V_O in amorphous Ga-Zn-O (Ga:Zn = 2:1 at. ratio), structure 2, 168 atoms per cell, E$_F$ = E$_C$, μ = ½E(O$_2$) by DD-PBE0 (remark: a learned potential made the glass; not checked against measurements) -> ΔE$_f$(min) + ΔE$_m$(long-range) for charge state +2 6.38 eV
an O vacancy in amorphous InGaZnO4 (cooled at 3 K/ps), 168-atom sample no. 5, Fermi level at the conduction band minimum, against ½O2 by HSE06 (relaxed in HSE06) (remark: a learned potential made the glass; not checked against measurements) -> ΔE$_f$(min) + ΔE$_m$(long-range) for charge state +2 3.81 eV
oxygen vacancy in amorphous indium–gallium–zinc oxide (In:Ga:Zn atomic ratio 3:1:1), structure 3, 168 atoms per cell, E$_F$ = E$_C$, μ = ½E(O$_2$) by HSE06 (remark: a learned potential made the glass; not checked against measurements; the highest saddle's energy is only estimated) -> ΔE$_f$(min) + ΔE$_m$(long-range) for charge state +2 3.19 eV
H interstitial in amorphous In-Ga-Zn-O (In:Ga:Zn = 2:3:1), structure 1, 174 atoms per cell, E$_F$ = E$_C$, μ = ½E(H$_2$) by r²SCAN (remark: a learned potential made the glass; the activation energy is too high, to judge by measurements) -> ΔE$_f$(min) + ΔE$_m$(long-range) for charge state +1 0.33 eV
H interstitial in amorphous In-Ga-Zn-O (In:Ga:Zn = 2:1:3), structure 4, 162 atoms per cell, E$_F$ = E$_C$, μ = ½E(H$_2$) by HSE06 (relaxed in HSE06) (remark: a learned potential made the glass; the activation energy is too high, to judge by measurements) -> ΔE$_f$(min) + ΔE$_m$(long-range) for charge state +1 0.01 eV
oxygen vacancy in amorphous indium–gallium–zinc oxide (In:Ga:Zn atomic ratio 5:1:3), structure 1, 168 atoms per cell, E$_F$ = E$_C$, μ = ½E(O$_2$) by DD-PBE0 (remark: a learned potential made the glass; not checked against measurements; a lower path may be missing) -> ΔE$_f$(min) + ΔE$_m$(long-range) for charge state +2 3.29 eV
H interstitial in amorphous In-Ga-Zn-O (In:Ga:Zn = 1:3:6), structure 3, 154 atoms per cell, E$_F$ = E$_C$, μ = ½E(H$_2$) by DD-PBE0 (remark: a learned potential made the glass; the activation energy is too high, to judge by measurements) -> ΔE$_f$(min) + ΔE$_m$(long-range) for charge state +1 1.05 eV
oxygen vacancy in amorphous indium–gallium–zinc oxide (In:Ga:Zn atomic ratio 1:4:1), structure 6, 174 atoms per cell, E$_F$ = E$_C$, μ = ½E(O$_2$) by r²SCAN (remark: a learned potential made the glass; not checked against measurements) -> ΔE$_f$(min) + ΔE$_m$(long-range) for charge state +2 4.45 eV
an O vacancy in amorphous In-Zn oxide (In:Zn = 1:3), 153-atom sample no. 2, Fermi level at the conduction band minimum, against ½O2 by HSE06 (relaxed in HSE06) (remark: a learned potential made the glass; not checked against measurements) -> ΔE$_f$(min) + ΔE$_m$(long-range) for charge state +2 3.16 eV
hydrogen interstitial (H_i) in amorphous Ga-Zn oxide with Ga:Zn = 1:5, structure 6, 150 atoms per cell, E$_F$ = E$_C$, μ = ½E(H$_2$) by HSE06 (remark: a learned potential made the glass; the activation energy is too high, to judge by measurements) -> ΔE$_f$(min) + ΔE$_m$(long-range) for charge state +1 0.46 eV
V_O in amorphous In-Zn-O (In:Zn = 1:1 at. ratio), structure 1, 162 atoms per cell, E$_F$ = E$_C$, μ = ½E(O$_2$) by HISS (remark: a learned potential made the glass; not checked against measurements; corrected for the glass's own relaxation) -> ΔE$_f$(min) + ΔE$_m$(long-range) for charge state +2 4.10 eV
interstitial H in amorphous In-Zn oxide (In:Zn = 5:1), 174-atom sample no. 6, Fermi level at the conduction band minimum, against ½H2 by HSE06 (relaxed in HSE06) (remark: a learned potential made the glass; the activation energy is too high, to judge by measurements) -> ΔE$_f$(min) + ΔE$_m$(long-range) for charge state +1 -0.31 eV
V_O in amorphous Ga-Zn-O (Ga:Zn = 5:1 at. ratio), structure 4, 174 atoms per cell, E$_F$ = E$_C$, μ = ½E(O$_2$) by r²SCAN (remark: a learned potential made the glass; not checked against measurements) -> ΔE$_f$(min) + ΔE$_m$(long-range) for charge state +2 5.04 eV
interstitial H in amorphous In-Ga-Zn oxide (In:Ga:Zn = 2:1:1), 171-atom sample no. 2, Fermi level at the conduction band minimum, against ½H2 by r²SCAN (remark: a learned potential made the glass; the activation energy is too high, to judge by measurements) -> ΔE$_f$(min) + ΔE$_m$(long-range) for charge state +1 -0.09 eV
H interstitial in amorphous In-Ga-Zn-O (In:Ga:Zn = 1:2:1), structure 3, 171 atoms per cell, E$_F$ = E$_C$, μ = ½E(H$_2$) by DD-PBE0 (remark: a learned potential made the glass; the activation energy is too high, to judge by measurements) -> ΔE$_f$(min) + ΔE$_m$(long-range) for charge state +1 1.07 eV
V_O in amorphous In-Ga-O (In:Ga = 1:5 at. ratio), structure 2, 180 atoms per cell, E$_F$ = E$_C$, μ = ½E(O$_2$) by HSE06 (relaxed in HSE06) (remark: a learned potential made the glass; not checked against measurements) -> ΔE$_f$(min) + ΔE$_m$(long-range) for charge state +2 4.51 eV
V_O in amorphous In-Ga-O (In:Ga = 3:1 at. ratio), structure 7, 180 atoms per cell, E$_F$ = E$_C$, μ = ½E(O$_2$) by DD-PBE0 (remark: a learned potential made the glass; not checked against measurements) -> ΔE$_f$(min) + ΔE$_m$(long-range) for charge state +2 3.43 eV
hydrogen interstitial (H_i) in amorphous In-Zn oxide with In:Zn = 1:5, structure 6, 150 atoms per cell, E$_F$ = E$_C$, μ = ½E(H$_2$) by HSE06 (relaxed in HSE06) (remark: a learned potential made the glass; the activation energy is too high, to judge by measurements; the highest saddle's energy is only estimated) -> ΔE$_f$(min) + ΔE$_m$(long-range) for charge state +1 0.02 eV
H interstitial in amorphous In-Ga-Zn-O (In:Ga:Zn = 1:1:2), structure 3, 162 atoms per cell, E$_F$ = E$_C$, μ = ½E(H$_2$) by HSE06 (relaxed in HSE06) (remark: a learned potential made the glass; the activation energy is too high, to judge by measurements) -> ΔE$_f$(min) + ΔE$_m$(long-range) for charge state +1 0.20 eV
H interstitial in amorphous In-Ga-Zn-O (In:Ga:Zn = 3:2:1), structure 8, 174 atoms per cell, E$_F$ = E$_C$, μ = ½E(H$_2$) by HISS (remark: a learned potential made the glass; the activation energy is too high, to judge by measurements) -> ΔE$_f$(min) + ΔE$_m$(long-range) for charge state +1 0.57 eV